Relaxed structures from a DFT study of these cases:
- an O vacancy with 2 N in place of 2 O beside it near the interface of orthorhombic HfO2(100) on amorphous SiO2
- an O vacancy near the interface of orthorhombic HfO2(100) on amorphous SiO2

They can include metastable forms and reference structures, such as a clean host or a free molecule. Learned potentials proposed many of the starting structures, and made any amorphous part.

A periodic cell (Hf50N2O171Si37, charge -2), relaxed in r2SCAN:
260
Lattice="11.2608 0 0 0.0512 11.2991 0 0 0 25.829" pbc="T T T"
O 9.651 7.981 0.008
O 11.166 10.224 0.028
O 6.711 1.076 0.132
O 2.88 6.016 0.163
O 4.94 7.637 0.211
O 9.279 1.905 0.279
O 0.351 6.773 0.321
O 7.243 8.848 0.255
O 4.864 4.146 0.404
O 2.451 10.922 0.381
Hf 2.404 1.846 0.952
Hf 9.08 4.121 0.955
Hf 1.1 4.969 0.982
Hf 3.553 9.309 1.11
Hf 11.261 8.584 1.195
Hf 4.627 5.872 1.297
Hf 6.818 10.692 1.259
Hf 10.429 0.62 1.44
Hf 5.879 2.797 1.351
Hf 8.203 7.386 1.406
O 8.767 10.711 1.73
O 4.23 1.594 1.765
O 10.873 3.679 1.832
O 6.569 6.183 1.857
O 1.862 8.418 1.882
O 0.962 1.089 2.443
O 7.68 3.316 2.406
O 2.022 3.393 2.421
O 5.323 10.045 2.385
O 3.208 5.56 2.648
O 8.872 5.589 2.561
O 4.16 7.869 2.634
O 9.902 7.902 2.552
O 6.467 1.014 2.71
O 11.003 10.196 2.667
O 0.725 6.1 2.93
O 5.297 4.004 3.009
O 7.49 8.638 2.973
O 3.028 10.663 3.001
O 9.774 1.619 3.106
Hf 4.607 0.509 3.607
Hf 0.274 2.842 3.62
Hf 7.05 5.098 3.646
Hf 2.433 7.298 3.625
Hf 9.258 9.658 3.724
Hf 7.926 1.807 4.021
Hf 3.429 4.06 4.021
Hf 10.278 6.28 4.024
Hf 5.647 8.554 3.962
Hf 1.273 10.837 3.983
O 3.487 1.961 4.432
O 5.809 6.492 4.449
O 10.307 4.216 4.502
O 1.252 8.748 4.483
O 8.07 11.05 4.503
O 0.513 1.287 5.01
O 7.273 3.556 5.036
O 9.536 8.077 5.041
O 5.051 10.311 4.996
O 2.746 5.803 5.1
O 1.677 3.537 5.198
O 8.45 5.802 5.187
O 3.927 8.045 5.217
O 10.689 10.341 5.245
O 6.159 1.287 5.288
O 9.133 2.015 5.74
O 4.661 4.237 5.702
O 0.189 6.51 5.708
O 6.928 8.78 5.658
O 2.468 11.043 5.698
Hf 2.3 1.799 6.275
Hf 9.078 4.073 6.298
Hf 4.565 6.325 6.278
Hf 0.087 8.604 6.274
Hf 6.833 10.846 6.278
Hf 10.326 0.633 6.624
Hf 8.094 7.396 6.602
Hf 3.64 9.632 6.609
Hf 5.843 2.864 6.657
Hf 1.371 5.119 6.666
O 10.906 3.95 7.147
O 6.42 6.171 7.068
O 1.923 8.506 7.117
O 8.652 10.774 7.134
O 4.122 1.717 7.15
O 0.85 1.127 7.58
O 9.889 7.918 7.614
O 5.397 10.193 7.611
O 7.627 3.409 7.685
O 3.163 5.631 7.656
O 8.769 5.662 7.82
O 4.287 7.922 7.801
O 11.006 10.173 7.804
O 6.513 1.14 7.928
O 1.994 3.37 7.888
O 0.776 6.223 8.332
O 7.499 8.522 8.29
O 9.742 1.747 8.399
O 5.253 3.913 8.399
O 3.074 10.75 8.352
Hf 4.739 0.618 8.938
Hf 0.204 2.88 8.948
Hf 6.942 5.184 8.906
Hf 2.533 7.389 8.899
Hf 9.202 9.684 8.876
Hf 10.199 6.407 9.204
Hf 1.234 10.777 9.161
Hf 7.907 1.906 9.342
Hf 3.43 3.986 9.343
Hf 5.681 8.629 9.295
O 5.727 6.548 9.639
O 1.211 8.723 9.634
O 10.292 4.332 9.821
O 3.482 1.903 9.919
O 8.251 11.209 9.906
O 0.572 1.213 10.09
O 2.74 5.761 10.185
O 9.525 8.121 10.177
O 5.166 10.415 10.194
O 10.675 10.303 10.349
O 7.282 3.686 10.383
O 8.403 5.929 10.389
O 3.877 8.107 10.44
O 6.144 1.438 10.586
O 1.6 3.502 10.582
O 6.99 8.906 10.927
O 4.638 4.221 11.02
O 0.074 6.614 11.007
O 9.112 2.18 11.133
O 2.191 10.804 11.104
Hf 2.162 1.532 11.489
Hf 9.014 4.243 11.486
Hf 4.378 6.343 11.47
Hf 0.248 8.653 11.468
Hf 6.705 10.909 11.638
Hf 9.98 0.388 11.653
Hf 8.23 7.532 11.813
Hf 1.286 5.271 11.889
Hf 5.874 3.028 12.128
O 6.347 6.333 12.132
Hf 3.261 9.438 12.4
O 10.794 3.966 12.504
O 8.452 11.019 12.536
O 0.286 1.463 12.603
O 3.561 1.077 12.845
N 3.028 5.76 12.846
O 9.9 8.156 12.845
O 10.976 10.29 12.94
O 8.77 5.789 12.965
O 5.237 10.355 13.024
O 6.125 1.262 13.124
O 4.619 7.779 13.132
O 1.892 3.254 13.226
O 7.46 3.792 13.21
Si 0.285 2.863 13.388
Si 6.08 7.221 13.526
O 7.297 8.239 13.511
O 4.571 3.441 13.627
Si 4.801 0.485 13.728
O 0.741 5.852 13.796
Si 10.305 9.248 14.001
Si 7.793 5.152 14.113
N 2.631 9.892 14.123
Si 3.147 3.558 14.347
Si 2.25 6.104 14.332
O 6.471 6.013 14.598
O 11.005 2.687 14.855
O 0.244 8.676 14.895
O 9.14 9.608 15.084
O 2.78 4.841 15.249
Si 1.858 8.905 15.182
O 2.474 7.393 15.273
O 4.77 0.672 15.363
O 2.842 2.331 15.402
O 8.676 4.972 15.46
O 0.365 0.287 15.967
Si 11.037 1.763 16.169
Si 4.075 1.823 16.294
O 9.442 7.36 16.431
O 5.018 3.154 16.499
O 9.477 1.579 16.575
Si 9.149 8.955 16.575
Si 9.376 5.772 16.686
O 1.742 9.463 16.758
O 10.774 5.027 17.039
Si 0.535 10.444 17.135
O 0.554 2.629 17.298
O 7.463 3.101 17.273
O 7.71 9.155 17.369
O 10.348 9.7 17.396
Si 5.996 3.593 17.697
O 3.659 1.398 17.825
Si 8.655 2.185 17.814
Si 11.045 3.812 18.086
O 6.049 5.167 18.114
O 8.598 5.566 18.081
O 0.796 0.005 18.489
O 8.004 0.966 18.642
O 9.69 3.1 18.676
Si 7.022 8.911 18.836
O 5.536 2.766 19.01
Si 7.298 5.811 18.96
O 5.41 9.057 19.142
Si 4.228 1.861 19.285
O 0.663 4.317 19.322
O 7.263 7.382 19.256
O 1.248 6.901 19.671
Si 8.377 0.09 19.937
O 7.737 9.938 19.864
Si 0.291 10.943 19.953
O 4.699 0.56 20.103
O 0.506 9.364 20.091
O 10 11.252 20.075
O 3.272 2.673 20.343
Si 1.149 5.431 20.347
O 7.445 5.072 20.387
O 3.051 8.737 20.398
Si 1.52 8.232 20.558
Si 4.66 8.794 20.575
O 2.623 5.111 20.898
O 0.952 0.483 21.12
O 7.903 0.899 21.229
O 5.063 4.369 21.172
O 5.169 7.444 21.317
Si 3.553 3.908 21.392
O 0.177 5.506 21.647
Si 4.665 0.2 21.685
Si 6.563 4.633 21.662
O 5.053 9.93 21.671
O 1.068 7.924 22.087
O 7.203 3.281 22.245
O 3.233 0.45 22.322
Si 7.2 1.685 22.41
Si 1.667 0.685 22.537
O 5.702 1.098 22.541
O 6.485 5.785 22.801
Si 0.453 6.602 22.818
Si 5.446 7.032 22.864
O 3.369 3.671 22.991
O 1.378 2.162 23.136
O 4.072 6.686 23.619
O 1.227 10.898 23.644
O 8.074 1.414 23.75
O 10.352 6.756 23.664
O 6.156 8.231 23.716
O 1.615 6.192 23.843
Si 2.512 2.859 24.115
Si 2.817 6.954 24.649
O 3.311 1.736 24.93
O 2.648 8.484 25.134
Si 5.863 8.681 25.227
Si 1.149 11.071 25.235
Si 7.906 1.925 25.252
Si 10.152 6.433 25.258
O 1.885 3.586 25.477
O 10.647 4.788 25.509
O 7.417 3.426 25.602
O 5.192 10.105 25.607
O 0.59 1.24 25.749
O 8.603 5.889 25.791

A periodic cell (Hf50N2O171Si37, charge +2), relaxed in r2SCAN:
260
Lattice="11.2608 0 0 0.0512 11.2991 0 0 0 25.829" pbc="T T T"
O 11.11 10.216 0.006
O 6.649 1.066 0.117
O 2.815 5.998 0.175
O 4.88 7.63 0.213
O 9.216 1.883 0.282
O 0.266 6.732 0.326
O 7.181 8.821 0.261
O 4.804 4.115 0.407
O 2.395 10.893 0.374
Hf 2.368 1.815 0.911
Hf 9.026 4.088 0.91
Hf 1.032 4.916 0.882
Hf 3.494 9.265 1.048
Hf 11.203 8.563 1.149
Hf 6.754 10.674 1.214
Hf 5.837 2.766 1.321
Hf 4.573 5.851 1.258
Hf 10.383 0.59 1.394
Hf 8.152 7.365 1.38
O 8.706 10.673 1.73
O 4.184 1.57 1.77
O 10.818 3.663 1.81
O 6.506 6.164 1.86
O 1.799 8.399 1.878
O 0.904 1.071 2.425
O 7.632 3.302 2.393
O 1.98 3.381 2.408
O 5.291 10.037 2.39
O 9.854 7.882 2.531
O 8.817 5.566 2.559
O 4.105 7.878 2.645
O 10.955 10.169 2.648
O 6.432 0.995 2.698
O 3.211 5.555 2.666
O 0.69 6.078 2.946
O 5.26 3.95 3.03
O 7.444 8.584 3.006
O 2.982 10.652 3.012
O 9.727 1.591 3.095
Hf 4.559 0.49 3.566
Hf 0.226 2.817 3.563
Hf 6.99 5.076 3.602
Hf 2.362 7.273 3.575
Hf 9.192 9.641 3.667
Hf 5.588 8.54 3.937
Hf 1.222 10.812 3.936
Hf 7.883 1.789 3.967
Hf 3.381 4.033 3.977
Hf 10.226 6.261 3.971
O 3.434 1.931 4.444
O 10.254 4.194 4.49
O 5.766 6.472 4.475
O 1.206 8.722 4.493
O 8.025 11.033 4.512
O 0.466 1.262 4.992
O 7.235 3.538 5.03
O 9.487 8.06 5.029
O 5 10.3 5.013
O 2.693 5.785 5.1
O 1.624 3.517 5.197
O 8.387 5.794 5.196
O 10.628 10.316 5.231
O 6.106 1.278 5.28
O 3.901 8.025 5.266
O 9.076 1.999 5.739
O 4.617 4.23 5.705
O 0.111 6.487 5.721
O 6.87 8.775 5.697
O 2.406 11.015 5.703
Hf 2.251 1.764 6.216
Hf 9.032 4.054 6.223
Hf 4.537 6.286 6.225
Hf 11.275 8.579 6.22
Hf 6.794 10.836 6.236
Hf 10.264 0.597 6.548
Hf 5.824 2.853 6.599
Hf 1.313 5.097 6.593
Hf 8.049 7.392 6.555
Hf 3.6 9.627 6.577
O 10.844 3.943 7.13
O 6.362 6.202 7.126
O 1.865 8.486 7.105
O 8.599 10.751 7.14
O 4.067 1.757 7.163
O 0.766 1.124 7.559
O 9.812 7.916 7.62
O 7.594 3.411 7.693
O 3.104 5.618 7.654
O 5.36 10.194 7.654
O 8.729 5.648 7.825
O 10.94 10.148 7.817
O 6.45 1.167 7.916
O 1.922 3.365 7.896
O 4.219 7.94 7.911
O 0.72 6.238 8.342
O 3.004 10.796 8.311
O 9.689 1.706 8.401
O 5.242 3.961 8.386
O 7.455 8.509 8.362
Hf 2.414 7.395 8.786
Hf 4.672 0.632 8.867
Hf 0.095 2.876 8.864
Hf 6.952 5.159 8.854
Hf 9.137 9.696 8.878
Hf 1.14 10.858 9.08
Hf 3.411 4.002 9.195
Hf 10.11 6.407 9.155
Hf 7.87 1.875 9.307
Hf 5.659 8.679 9.271
O 5.734 6.57 9.722
O 1.27 8.778 9.67
O 10.271 4.344 9.804
O 8.025 11.142 9.823
O 3.503 1.994 9.87
O 0.556 1.296 10.093
O 2.735 5.804 10.207
O 9.512 8.106 10.208
O 4.987 10.427 10.268
O 7.289 3.685 10.393
O 8.326 5.953 10.437
O 10.63 10.371 10.437
O 6.115 1.458 10.592
O 1.628 3.593 10.608
O 3.9 8.123 10.666
O 2.242 11.003 10.894
O 4.635 4.241 10.992
O 0.058 6.488 11.044
O 6.863 8.884 11.041
O 9.158 2.211 11.132
Hf 4.526 6.246 11.293
Hf 2.182 1.634 11.399
Hf 0.123 8.548 11.365
Hf 9.054 4.266 11.462
Hf 6.693 10.937 11.616
Hf 1.408 5.252 11.745
Hf 10.076 0.486 11.791
Hf 8.123 7.567 11.929
Hf 3.405 9.729 11.893
Hf 5.983 3.003 12.066
O 8.407 11.115 12.446
O 6.1 6.346 12.47
O 0.442 1.719 12.58
O 10.924 4.23 12.604
N 1.619 8.783 12.551
O 9.744 8.503 12.757
O 3.406 0.891 12.858
O 2.989 6.149 12.863
O 8.786 5.814 12.965
O 6.036 1.219 13.09
O 5.113 10.281 13.05
O 7.646 3.693 13.19
O 4.56 3.375 13.448
O 1.931 3.679 13.361
O 10.783 10.768 13.373
Si 0.377 3.05 13.463
N 2.462 9.188 13.634
Si 4.73 0.458 13.725
O 7.25 8.101 13.725
Si 6.192 6.96 14.018
Si 10.152 9.46 14.052
Si 8.078 4.971 14.189
Si 3.294 3.616 14.382
Si 3.301 6.472 14.487
O 4.702 7.287 14.536
O 6.779 5.691 14.842
O 0.062 8.623 14.788
O 11.06 2.75 14.88
Si 1.643 8.707 15.067
O 3.407 5.012 15.151
O 9.008 9.62 15.176
O 4.61 0.632 15.336
O 2.132 7.173 15.305
O 2.837 2.453 15.401
O 9.11 4.854 15.413
O 0.422 0.341 15.963
Si 11.042 1.79 16.193
Si 4.029 1.821 16.32
O 9.497 7.325 16.434
O 5.044 3.092 16.454
O 1.806 9.52 16.462
O 9.484 1.587 16.551
Si 9.174 8.915 16.637
Si 9.499 5.745 16.749
Si 0.614 10.449 17.072
O 7.464 3.083 17.232
O 10.89 5.082 17.242
O 0.563 2.623 17.331
O 10.467 9.649 17.323
O 7.773 9.1 17.46
Si 5.997 3.551 17.692
O 3.577 1.4 17.813
Si 8.645 2.164 17.807
O 8.531 5.509 17.992
O 6.019 5.12 18.123
Si 11.072 3.77 18.196
O 1.03 11.163 18.459
O 7.978 0.942 18.614
O 9.673 3.078 18.679
Si 7.055 8.863 18.918
O 5.516 2.685 18.965
Si 7.288 5.761 18.96
O 5.436 8.993 19.16
Si 4.191 1.819 19.285
O 7.301 7.324 19.303
O 0.703 4.165 19.451
O 1.222 6.807 19.676
Si 8.429 0.074 19.902
O 7.763 9.927 19.914
Si 0.341 10.858 19.897
O 10.064 11.25 19.852
O 4.63 0.485 20.056
O 0.465 9.274 20.069
O 3.26 2.647 20.339
O 3.025 8.672 20.34
O 7.461 4.995 20.366
Si 1.159 5.358 20.405
Si 1.5 8.155 20.54
Si 4.629 8.727 20.564
O 2.643 5.095 20.954
O 0.975 0.392 21.083
O 5.088 4.291 21.148
O 8.065 0.904 21.216
O 5.117 7.373 21.314
Si 3.573 3.87 21.395
Si 4.659 0.14 21.645
Si 6.58 4.576 21.654
O 0.159 5.447 21.679
O 5.009 9.865 21.659
O 1.076 7.868 22.084
O 3.254 0.431 22.335
O 7.231 3.236 22.254
O 5.758 1.026 22.427
Si 7.25 1.637 22.363
Si 1.676 0.632 22.501
O 6.464 5.732 22.79
Si 0.416 6.57 22.816
Si 5.414 6.967 22.854
O 3.397 3.621 22.996
O 1.378 2.11 23.1
O 4.042 6.635 23.639
O 10.307 6.753 23.647
O 1.216 10.859 23.621
O 8.056 1.347 23.747
O 6.119 8.174 23.71
O 1.553 6.15 23.875
Si 2.503 2.811 24.074
Si 2.772 6.915 24.633
O 3.289 1.702 24.934
O 2.59 8.446 25.133
Si 7.855 1.896 25.22
Si 10.084 6.413 25.224
Si 5.816 8.651 25.2
Si 1.105 11.049 25.2
O 1.846 3.546 25.434
O 10.577 4.751 25.459
O 7.366 3.399 25.582
O 5.144 10.079 25.589
O 0.546 1.218 25.729
O 8.544 5.868 25.787
O 9.587 7.965 25.815

A periodic cell (Hf50N2O171Si37, charge -1, net moment 1 μB), relaxed in r2SCAN:
260
Lattice="11.2608 0 0 0.0512 11.2991 0 0 0 25.829" pbc="T T T"
O 9.647 7.984 0.01
O 11.164 10.229 0.031
O 6.71 1.081 0.135
O 2.876 6.019 0.162
O 4.936 7.645 0.214
O 9.276 1.909 0.29
O 0.345 6.773 0.325
O 7.239 8.849 0.263
O 4.859 4.144 0.412
O 2.45 10.923 0.385
Hf 2.406 1.846 0.947
Hf 9.079 4.121 0.954
Hf 1.097 4.967 0.968
Hf 3.55 9.305 1.098
Hf 11.257 8.585 1.192
Hf 4.624 5.875 1.288
Hf 6.814 10.695 1.255
Hf 10.429 0.619 1.438
Hf 5.88 2.797 1.352
Hf 8.201 7.387 1.406
O 8.764 10.708 1.739
O 4.23 1.594 1.773
O 10.872 3.684 1.837
O 6.564 6.183 1.861
O 1.859 8.422 1.886
O 0.959 1.091 2.447
O 7.68 3.319 2.412
O 2.023 3.394 2.426
O 5.325 10.049 2.391
O 3.215 5.564 2.647
O 8.869 5.59 2.567
O 4.16 7.877 2.64
O 9.9 7.904 2.554
O 6.47 1.016 2.715
O 11.003 10.196 2.672
O 0.727 6.104 2.937
O 5.299 3.996 3.021
O 7.49 8.632 2.989
O 3.028 10.667 3.012
O 9.774 1.619 3.113
Hf 4.606 0.511 3.603
Hf 0.273 2.842 3.614
Hf 7.045 5.098 3.642
Hf 2.428 7.299 3.616
Hf 9.253 9.661 3.718
Hf 7.927 1.81 4.018
Hf 3.429 4.06 4.011
Hf 10.277 6.282 4.018
Hf 5.644 8.556 3.961
Hf 1.272 10.838 3.981
O 3.488 1.96 4.443
O 10.309 4.219 4.51
O 5.807 6.494 4.457
O 1.253 8.748 4.493
O 8.068 11.052 4.514
O 0.514 1.287 5.016
O 7.277 3.558 5.043
O 9.535 8.079 5.046
O 5.051 10.314 5.008
O 2.744 5.803 5.095
O 1.677 3.536 5.202
O 8.447 5.806 5.193
O 3.927 8.047 5.231
O 6.155 1.292 5.293
O 10.684 10.342 5.251
O 4.66 4.241 5.707
O 0.183 6.512 5.716
O 6.924 8.783 5.677
O 2.465 11.043 5.71
O 9.132 2.016 5.75
Hf 2.303 1.797 6.27
Hf 9.079 4.075 6.291
Hf 4.564 6.322 6.268
Hf 0.083 8.604 6.268
Hf 6.829 10.852 6.272
Hf 10.332 0.634 6.615
Hf 1.368 5.115 6.649
Hf 8.096 7.396 6.592
Hf 3.643 9.634 6.608
Hf 5.844 2.87 6.652
O 6.417 6.183 7.076
O 1.917 8.519 7.129
O 8.649 10.778 7.146
O 4.122 1.726 7.168
O 10.904 3.949 7.157
O 0.849 1.128 7.587
O 3.155 5.635 7.645
O 9.879 7.926 7.626
O 5.404 10.192 7.632
O 7.626 3.417 7.691
O 8.772 5.665 7.823
O 4.278 7.929 7.824
O 11.002 10.172 7.811
O 6.511 1.145 7.93
O 1.993 3.37 7.892
O 0.773 6.232 8.329
O 7.503 8.518 8.32
O 9.745 1.742 8.411
O 5.256 3.93 8.402
O 3.079 10.76 8.355
Hf 4.739 0.619 8.938
Hf 0.205 2.878 8.943
Hf 6.938 5.2 8.897
Hf 2.52 7.385 8.881
Hf 9.189 9.693 8.86
Hf 1.241 10.782 9.148
Hf 10.205 6.404 9.195
Hf 7.906 1.918 9.323
Hf 3.429 3.988 9.328
Hf 5.679 8.639 9.293
O 5.722 6.574 9.645
O 1.224 8.729 9.664
O 10.308 4.345 9.831
O 3.496 1.905 9.94
O 8.226 11.208 9.911
O 0.581 1.211 10.1
O 2.74 5.759 10.166
O 9.582 8.138 10.213
O 5.137 10.416 10.235
O 10.659 10.33 10.34
O 7.281 3.699 10.38
O 8.407 5.945 10.38
O 3.83 8.116 10.487
O 6.15 1.447 10.581
O 1.604 3.491 10.581
O 6.99 8.919 10.939
O 4.635 4.237 11.021
O 0.106 6.626 11.013
O 9.104 2.184 11.127
O 2.204 10.799 11.087
Hf 0.148 8.695 11.431
Hf 2.165 1.522 11.49
Hf 9.011 4.249 11.483
Hf 4.38 6.34 11.461
Hf 6.737 10.931 11.622
Hf 9.984 0.418 11.658
Hf 8.21 7.523 11.813
Hf 1.252 5.233 11.864
Hf 5.892 3.044 12.095
O 6.35 6.313 12.134
Hf 3.434 9.506 12.341
O 10.788 3.933 12.491
O 8.464 11.035 12.547
O 0.291 1.448 12.622
N 2.939 5.898 12.789
O 9.875 8.153 12.837
O 3.544 1 12.867
O 10.968 10.266 12.924
O 8.773 5.781 12.96
O 6.139 1.274 13.105
O 4.648 7.784 13.122
O 5.254 10.365 13.06
O 1.899 3.237 13.216
O 7.467 3.784 13.203
Si 0.285 2.856 13.399
Si 6.09 7.198 13.534
O 7.306 8.217 13.521
O 4.549 3.41 13.583
Si 4.833 0.519 13.743
O 0.704 5.777 13.802
Si 10.281 9.239 14.001
N 2.564 9.73 13.987
Si 7.806 5.138 14.118
Si 3.149 3.502 14.348
Si 2.207 6.081 14.323
O 6.471 5.986 14.598
O 11.008 2.696 14.865
O 0.216 8.626 14.868
O 9.131 9.612 15.085
O 2.814 4.824 15.187
Si 1.823 8.848 15.161
O 2.421 7.34 15.301
O 4.788 0.677 15.372
O 2.843 2.298 15.411
O 8.69 4.967 15.458
O 0.363 0.296 15.954
Si 11.028 1.767 16.18
Si 4.082 1.817 16.319
O 9.437 7.36 16.428
O 5.005 3.162 16.5
O 9.47 1.577 16.578
Si 9.151 8.955 16.581
Si 9.38 5.772 16.692
O 1.755 9.484 16.694
O 10.78 5.029 17.044
Si 0.548 10.451 17.118
O 0.549 2.628 17.307
O 7.453 3.1 17.259
O 7.719 9.165 17.377
O 10.371 9.693 17.376
Si 5.993 3.601 17.698
O 3.666 1.385 17.839
Si 8.643 2.188 17.815
Si 11.04 3.814 18.096
O 6.048 5.174 18.111
O 8.594 5.563 18.078
O 0.883 11.289 18.475
O 7.988 0.976 18.647
O 9.679 3.106 18.673
Si 7.031 8.918 18.847
O 5.534 2.771 19.008
Si 7.298 5.815 18.962
O 5.42 9.066 19.15
Si 4.236 1.859 19.3
O 0.66 4.314 19.329
O 7.272 7.386 19.254
O 1.254 6.899 19.672
Si 8.39 0.098 19.935
O 7.757 9.941 19.871
Si 0.307 10.94 19.939
O 10.019 11.276 20.029
O 4.716 0.562 20.115
O 0.504 9.36 20.08
O 3.273 2.669 20.349
O 7.442 5.074 20.387
Si 1.15 5.432 20.352
O 3.053 8.741 20.396
Si 1.522 8.232 20.556
Si 4.662 8.795 20.579
O 2.622 5.109 20.903
O 0.97 0.471 21.111
O 7.935 0.897 21.239
O 5.066 4.362 21.174
O 5.17 7.441 21.316
Si 3.555 3.907 21.396
O 0.173 5.511 21.648
Si 4.677 0.197 21.695
Si 6.565 4.63 21.663
O 5.054 9.925 21.68
O 1.067 7.929 22.087
O 7.212 3.279 22.242
O 3.245 0.455 22.333
Si 7.217 1.684 22.412
Si 1.675 0.681 22.533
O 5.722 1.09 22.547
O 6.482 5.78 22.805
Si 0.448 6.608 22.815
Si 5.447 7.03 22.863
O 3.371 3.673 22.996
O 1.381 2.156 23.134
O 4.07 6.692 23.621
O 1.231 10.896 23.643
O 10.348 6.762 23.665
O 6.16 8.227 23.718
O 8.087 1.418 23.756
O 1.608 6.196 23.845
Si 2.512 2.857 24.111
Si 2.812 6.957 24.644
O 3.312 1.738 24.935
O 2.643 8.485 25.139
Si 5.864 8.683 25.224
Si 1.149 11.072 25.233
Si 7.907 1.929 25.253
Si 10.148 6.435 25.256
O 1.882 3.585 25.476
O 10.643 4.787 25.507
O 7.416 3.428 25.608
O 5.193 10.108 25.608
O 0.589 1.241 25.752
O 8.6 5.891 25.797
